DFT results

We ran r²SCAN+rVV10 on an Al atom (in C4H10AlO; bonded to O and C, and to 2 O of the surface) of the adsorbed product of the step O-AlEt2* + H2O2 → O-AlEt(OEt)* + H2O (earlier: AlEt3 monomer binds at O-H and loses Et as C2H6) on hydroxylated (0001) surface of α-Al₂O₃ with a bridging OH density of 15.3 nm⁻² (at a coverage of 0.73/nm²) (remark: the product may have lower forms) and found that its interatomic distance between bonded Al and O atoms is 1.76 Å, its interatomic distance between bonded Al and C atoms is 1.98 Å, its d_min(Al_ads–O_surf) is 1.77 Å, its maximum Al–O bond distance to the substrate is 1.86 Å and its z − z(top heavy atom of the adsorbate-free surface) is 1.4 Å.

When a Si atom (in Cl5Si2; bonded to 3 Cl and Si) of reacted Si2Cl6 (split into Cl5Si2 (on As) and Cl (on Ga)) on bare In0.5Ga0.5As(110) (coverage 0.69 per nm²) is calculated with PBEsol ΔSCF on r²SCAN+rVV10 geometries (remark: its lab check passed, but had no case like this; the alloy is an ordered stand-in; other products may be lower), the Si 2p3/2 binding energy (referenced to the vacuum level of the adsorbate-free surface, calibrated to one measured line) is 107.61 eV.

When the bilayer of one GaSe-type AlSe layer on one polar α-In₂Se₃-type Ga₂Se₃ layer (GaSe-structured AlSe on the sixfold side of the polar layer, 1×1 on 1×1 cells, polar layer strained to fit, its dipole pointing away from AlSe) is calculated with HSE06-D3(BJ) on r²SCAN+rVV10 geometries (remark: not checked against measurements), the out-of-plane electrostatic potential difference Δφ, vacuum above minus below is -1.292 V.

When zinc blende Zn₀.₆₇Mg₀.₃₃O doped with Ga on 8.33% of cation sites, charge-compensated by cation vacancies on 4.17% of cation sites (zero pressure, one Zn₂₆Mg₁₆Ga₄O₄₈ SQS) is calculated with LDA (remark: not checked against measurements), the cell parameter a is 4.496 Å.

We ran transition-state theory on r²SCAN+rVV10 on the reaction C2H5* + H* → C2H6(g) (recombinative desorption) at an adatom and the nearest rest atom (N-C2H5 and In-H) on otherwise H-terminated InN(0001)-(2×2) with N adatoms (1.30 nm² simulation cell) (remark: this method missed its lab check on barriers) and found that its log10 of the rate constant in s⁻¹ at 400 °C is -14.1, its log10 of the rate constant in s⁻¹ at 550 °C is -8.9 and its log10 of the rate constant in s⁻¹ at 700 °C is -5.3.

We ran r²SCAN on HSE06 geometries on N on O's site next to Si on Y's site in cubic Y2O3 [Ia-3] (charge +3, spin 1/2, on the Y site with 6 O at a mean 2.28 Å, about C1 symmetry, nucleus: Si with 3 O at 1.64 to 1.66 Å and 1 N at 1.81 Å, part of the defect, 1.81 Å from the atom with the most spin) and found that its spin density integrated over the atom's Voronoi cell is -0.001 electrons.

When the aqueous cleavage of the Si-O bond of SiF3-OSi(OH)3 (a cluster model of SiO2) by water (helped by acetic acid) (3 further explicit waters, etchant at 1 mol/L, associative path) is calculated with ωB97M-V/SMD//B3LYP-D4 (remark: this method missed its lab check; a lower path may exist), the effective activation Gibbs energy at 25 °C (maximum rise above the lowest preceding minimum, reactants included) is 33.8 kJ mol⁻¹, the log₁₀(k_TST/s⁻¹) per bond (25 °C, [etchant] = 1 M) is 6.9 and the dilute-limit log k at 25 °C (k = second-order Eyring rate constant per bond in M⁻¹ s⁻¹) is 6.9.

When Ir(Me-amd)(CO)₂ + O → Ir(CH₃NC(CH₂)NCH₃)(CO)₂ + OH in the gas phase (Me-amd: N,N'-dimethylacetamidinate) is calculated with ωB97M-V//ωB97X-D3(BJ) (remark: this method missed its lab check on transition metals' reaction enthalpies), the enthalpy change from reactants to products at 298 K is -26.9 kJ mol⁻¹, the ΔG of reaction at 100 °C and 1 bar is -34.9 kJ mol⁻¹, the ΔG of reaction at 200 °C and 1 bar is -37.7 kJ mol⁻¹, the ΔG of reaction at 300 °C and 1 bar is -40.6 kJ mol⁻¹ and the ΔG of reaction at 400 °C and 1 bar is -43.8 kJ mol⁻¹.

When magnesium incorporated on the hafnium sublattice next to tungsten incorporated on the hafnium sublattice in HZO [No. 7] (polar orthorhombic phase, Hf and Zr in alternate (001) planes, charge +1, spin 1/2, about C1 symmetry, nucleus: O with 2 Zr at 2.04 to 2.12 Å and 1 Hf at 2.16 Å, 2.8 Å from the atom with the most spin) is calculated with HSE, the integrated p spin density inside the atomic PAW sphere is 0.021 electrons.

We ran one-shot HSE06 on r²SCAN+rVV10 orbitals and geometries on a free-standing (001) film of 6 cation layers cut from polar orthorhombic (Pca21) ZrO2 (polar axis c, 1×2 cell, with 2 × (OH⁻ added on the positive face and H⁺ added on the negative face) per 53 Å² cell) (remark: not checked against measurements; rough, as the bare film leaves this phase) and found that its adsorption energy ΔE_ads of H₂O on the bare slab, normalized per pair of surface charges added (negative if stabilizing) is -0.634 eV.

When MgZnO2 (Pmc21) with W on 6.25% of the Mg sites (1.3×10²¹ cm⁻³) (ordered alloy, periodic array of neutral dopants, at the undoped r2SCAN lattice, site symmetry m, no spin-orbit coupling) is calculated with LAK on r²SCAN geometries (remark: not checked against measurements; another form is close in energy, and other methods may prefer it), the calculated first moment of the majority-spin W d-derived in-gap band, measured from the VBM is 2.39 eV, the calculated lower band edge of the majority-channel W d gap level with respect to the VBM is 2.01 eV, the calculated top of the majority-spin W d level in the gap above the valence band edge is 2.58 eV, the occupation of the majority-spin W d level in the band gap is 100 % and the localisation on the W atom of the majority-spin in-gap W d band is 63 %.

When cyclo[CH₂CH₂CH₂CH₂CHCH](ads) → cyclo[CH₂CH₂CH₂CHCHCH](ads) + H(ads) on Mo/Si-terminated MoSi₂(110) (tetragonal phase) is calculated with rev-vdW-DF2, the dTS(C-H), breaking bond is 1.70 Å, the modulus of the imaginary harmonic frequency of the transition structure on a rigid slab is 754 cm⁻¹, the net Bader charge of the adsorbate at the transition state is -1.20 e and the ZPE difference between transition state and initial state is -0.15 eV.

When Ba on Hf's site next to W on Hf's site in monoclinic HfO2 [P21/c] (charge -1, spin 1/2, about C1 symmetry, nucleus: O with 1 W at 1.92 Å and 2 Hf at 2.09 to 2.19 Å, 1.92 Å from the atom with the most spin) is calculated with r²SCAN on HSE06 geometries, the ¹⁷O nuclear quadrupole coupling e²Qq/h is -1.94 MHz and the spin density integrated over the atom's Voronoi cell is 0.065 electrons.

When an O vacancy near the interface of amorphous Al2O3 on monolayer MoS2 (6.2 Å into the amorphous Al2O3 from interface 1, total charge 0, reaction: the O vacancy + H2 → 2 H on its cations) is calculated with RPBE (remark: one path at one site in one model; may include a change elsewhere in the stack; the H2 is bound to the site; more than one step, with one saddle converged; not checked against measurements), the energy at the top of the minimum-energy path relative to the unreacted neutral site and isolated H₂ is 1.31 eV.

We ran r²SCAN on Mn at the Σ7 (321)[-111] symmetric tilt grain boundary in bcc Mo (substituting for Mo 0.8 Å from the boundary plane, one solute atom per 0.93 nm²) (remark: this method missed its lab check) and found that its dopant or impurity segregation energy, bulk Mo substitutional site as zero (negative if trapped) is -0.15 eV.

When a C atom (in C6H14N; bonded to 3 H and C; one of 4 alike) of the adsorbed product of the step SiH3(NiPr2) → SiH3* + NiPr2* on clean Ge(100)-p(2×2) with buckled dimers (at a coverage of 0.78/nm²) is calculated with r²SCAN ΔSCF on r²SCAN+rVV10 geometries (remark: not checked against measurements; the product may have lower forms), the C 1s XPS chemical shift referenced to the C atom bonded to C and 3 H in the free SiH₃(NiPr₂) molecule is -1.08 eV, the C 1s BE shift due to initial-state effects (ref. C bound to 3 H and C in SiH₃(NiPr₂) vapour) is 0.50 eV and the final-state contribution to the C 1s core-level shift relative to C bonded to 3 H and C in gas-phase SiH₃(NiPr₂) is -1.58 eV.

We ran GGA-PBEsol on the band of the rock of CH3 bonded to N (mixed with the antisymmetric deformation of CH3 bonded to N; the highest in wavenumber of 3 such; one mode per cell) at the reacting site after the step N-H* + Mo(NtBu)2(NMe2)2 → N-Mo(NtBu)2(NMe2)* + HNMe2 on β-Si₃N₄(0001) surface terminated with 6.0 NH₂ and 6.0 NH per nm² (slab model with a cell area of 1.5 nm²) (remark: such values missed their lab check in r2SCAN+rVV10; the product may have lower forms) and found that its harm. freq. is 1224 cm⁻¹.

When an O vacancy near the interface of nitrided SiO2 on 4H-SiC(11-20) (4.6 Å into the amorphous SiO2 from interface 1, at a site bonded to 2 Si) is calculated with TASK (remark: one site in one model; one charge is only metastable; the same calculation in HSE06 missed its lab check), the +2/0 trap level above the valence band edge of 4H-SiC is -0.72 eV and the +1/0 trap level above the valence band edge of 4H-SiC is -1.87 eV.

We ran ωB97X-D3(BJ) on the saddle point for the gas-phase SiH₂Cl₂ + CH₃SH → SiHCl₂SCH₃ + H₂ protonolysis reaction (on the singlet surface) and found that its imaginary frequency magnitude is 1333 cm⁻¹, its internuclear distance R(Si–H) of the additional bond between the two reactant fragments is 1.98 Å, its Si-H Mayer bond order (extra bond between the reactants) is 0.13 and its q_Hirshfeld (first reactant fragment) is -0.23 e.

When vacancy-mediated hafnium diffusion in divanadium nitride [No. 162] (substituting for V, as a complex with a vacant V site) is calculated with PBEsol on r²SCAN geometries (remark: not checked against measurements; activation energies built on it missed their lab check), the 3D migration barrier is 2.70 eV and the highest transition-state energy among the impurity hops, referenced to the ground-state impurity–vacancy complex is 2.04 eV.

We ran r²SCAN with HSE06 band edges on calcium incorporated on the zinc sublattice in zinc-blende ZnSe [No. 216] (chemical potentials referenced to the elemental phases) (remark: not checked against measurements) and found that its defect formation energy E^f for a mid-gap Fermi level is -1.61 eV and its favoured charge state with the Fermi energy at the middle of the band gap is 0.00 e.

When an O atom (bonded to 1 In and 2 Ga; 3.04 Å from the defect) at an O vacancy (charge 0; the missing O was bonded to 1 Ga and 3 Zn; nearest metals Ga at 1.6 Å, Zn at 1.7 Å, Zn at 1.9 Å, Zn at 2.4 Å and Zn at 3.4 Å) in amorphous multicomponent oxide with In, Ga and Zn cations in a mole ratio of 2:1:3 is calculated with r²SCAN (remark: not checked against measurements; a learned potential made the glass; with the core hole its sign may differ), the initial-state O 1s core-level binding energy shift relative to the O average in the defect-free film is -0.02 eV and the initial-state ΔBE(O 1s) vs. the same atom without the defect is -0.12 eV.

When magnesium incorporated on the silicon sublattice next to a silicon-site vacancy in 4H-silicon carbide (Si_k–Si_k site pair, M(q = 0) = 0 μ_B, M(q = -1) = 1 μ_B, with the q = -1 state metastable) is calculated with r²SCAN + one-dimensional multiphonon theory with HSE06 coupling (remark: the same atoms are lower as another defect; the spin is unsure; may be a broken-symmetry spin state; from an extrapolated curve; other routes probably dominate; such values missed their lab check badly, and real capture can be far faster), the σp (direct multiphonon, 300 K, q = -1) is 1.9e-18 cm².

When the reaction Rh(hfac)(CO)2* → Rh(CF3C(O)CC(CF3)O)(CO)2* + H* on Rh(211) precovered with 5.6 CH3 per nm² (1.78 nm² cell, hfac: hexafluoroacetylacetonate) is calculated with r²SCAN+rVV10//rev-vdW-DF2 (remark: the same calculation in rev-vdW-DF2 missed its lab check on clean surfaces' barriers; the slab's lower magnetic state isn't used), the intrinsic activation energy of the surface step, from the adsorbed reactant is 0.88 eV, the transition-state energy relative to the gas-phase reactant is -1.78 eV and the ΔEa,app (covered − clean), with gas-phase reference states is 1.63 eV.

When the aqueous cleavage of the Si-H bond of SiH(GeH3)2-H (a cluster model of SiGe) by water (helped by H3PO4) (3 further explicit waters, etchant at 1 mol/L, direct path with no adduct) is calculated with PBE0-D3(BJ)/SMD//B3LYP-D4 (remark: this method missed its lab check), the effective activation Gibbs energy at 25 °C (maximum rise above the lowest preceding minimum, reactants included) is 127.2 kJ mol⁻¹ and the log₁₀(k_TST/s⁻¹) per bond (25 °C, [etchant] = 1 M) is -9.5.

When the reaction Ru(C2H5)Cp(CO)2* → Ru(CH3CH)Cp(CO)2* + H* on Ru(10-15) precovered with 8.9 O per nm² (periodic surface cell of 1.69 square nanometres) is calculated with optB88-vdW//rev-vdW-DF2 (remark: the same calculation in rev-vdW-DF2 missed its lab check on clean surfaces' barriers; the layer rearranges into a higher form than its reference, and a lower one may exist; the layer has a lower arrangement that the search missed; the search may have missed a lower arrangement of the layer), the intrinsic activation energy of the surface step, from the adsorbed reactant is 0.91 eV.

When the reaction HfH(cyclo[CCHCHCHCH])Cp(NH)* → Hf(cyclo[CCHCHCHCH])Cp(NH)* + H* on Hf/N-terminated HfN(100) is calculated with harmonic transition-state theory on r²SCAN+rVV10//rev-vdW-DF2 (remark: the same calculation in rev-vdW-DF2 missed its lab check on barriers), the log₁₀ of the forward rate constant kf (s⁻¹) at 200 °C is 5.9, the log₁₀ of the forward rate constant kf (s⁻¹) at 300 °C is 7.1, the log₁₀ of the forward rate constant kf (s⁻¹) at 400 °C is 8.0 and the common logarithm of the rate constant of the back reaction in s⁻¹ per site, at 300 °C and unit coverages is 9.7.

We ran optB88-vdW//rev-vdW-DF2 on the reaction AlH(CH3)2* → Al(CH3)2* + H* on Al-terminated Al3Ta(110) precovered with 5.7 I per nm² (1.4 nm² cell) (remark: this method puts whole depositions too far uphill; an adsorbed state may be short-lived) and found that its ΔEr (each adsorbed species calculated separately) is -0.43 eV.

We ran ωB97M-V//ωB97X-D3(BJ) on the reactant complex of the gas-phase ligand exchange MoHCp(CO)3 + AlCl3 → MoHCl(CO)3 + AlCpCl2 (singlet state) (remark: not checked against measurements) and found that its enthalpy at 298 K with respect to the infinitely separated reactants is -75.3 kJ mol⁻¹.

We ran HSE06 on r²SCAN geometries on an O atom (bonded to 2 In and 2 Zn; to 2 In and 3 Zn without the defect; 2.90 Å from the defect) at interstitial H (charge +1; as a hydroxyl; nearest metals Zn at 2.5 Å, Zn at 2.6 Å, Zn at 2.6 Å, Zn at 2.7 Å and Zn at 2.9 Å) in a-InZnO (In:Zn = 1:2) (remark: such values missed their lab check; a learned potential made the glass) and found that its C_Q(¹⁷O) is -2.23 MHz.

When (Mg, Ge)-codoped w-AlN with Mg on 12.5% and Ge on 12.5% of cation sites (zero stress, single Al₃₆Mg₆Ge₆N₄₈ SQS, homogeneous polarization switching via the nonpolar h-BN-like phase) is calculated with r²SCAN+rVV10 (remark: not checked against measurements), the energy barrier for polarization reversal is 234.9 meV per formula unit, the total energy change on polarization reversal with the dopant configuration frozen is -3.4 meV per formula unit and the spontaneous polarization Ps (half the switched charge along c) is 133.1 μC/cm².

When sphalerite-type AlN with P on 4.17% of the anion positions (relaxed lattice, Al₄₈P₂N₄₆ simulation cell) is calculated with LDA (remark: the same calculation in HSE06 missed its lab check), the calculated band-gap energy (counting any defect levels) is 2.09 eV.